Computed values

formula, space group, theory, DOS within ~0.4 eV of E_F [states/eV per atom]
orthorhombic InMgCa, Pnma, MS-B86bl, 0.589